{"compound": "W5Mo3", "space_group": "C2/m", "method": "MACE-MPA-0 (machine-learned potential)", "bulk modulus [GPa]": 346}
{"compound": "Ag3In4", "space_group": "Amm2", "method": "PBEsol", "bulk modulus [GPa]": 65}
{"compound": "TaNb3AsP3", "space_group": "Cm", "method": "PET-MAD-S 1.6 (machine-learned potential)", "bulk modulus [GPa]": 166}
{"compound": "Ga5AlP2NAs3", "space_group": "Pm", "method": "PET-MAD-S 1.6 (machine-learned potential)", "bulk modulus [GPa]": 79}
{"compound": "ordered Cs0.25Rb0.75Cl", "space_group": "Im-3m", "method": "vdW-DF-cx", "bulk modulus [GPa]": 24}
{"compound": "Ta3Si2Ge4", "space_group": "C2", "method": "MACE-MPA-0 (machine-learned potential)", "bulk modulus [GPa]": 202}
{"compound": "SnGeSTe", "space_group": "R3m", "method": "PBEsol", "bulk modulus [GPa]": 46}
{"compound": "ordered Cd0.5Zn0.5Cl2", "space_group": "C2/m", "method": "MACE-MPA-0+D3(BJ) (machine-learned potential)", "bulk modulus [GPa]": 22}
{"compound": "Ni2Cu5", "space_group": "C2/m", "method": "MEAM (force field)", "bulk modulus [GPa]": 155}
{"compound": "Ga2AlInO6", "space_group": "Cm", "method": "MACE-MPA-0 (machine-learned potential)", "bulk modulus [GPa]": 141}
{"compound": "CdSnAsP", "space_group": "Cc", "method": "r2SCAN", "bulk modulus [GPa]": 60}
{"compound": "WAu7", "space_group": "Im-3m", "method": "EAM (force field)", "bulk modulus [GPa]": 172}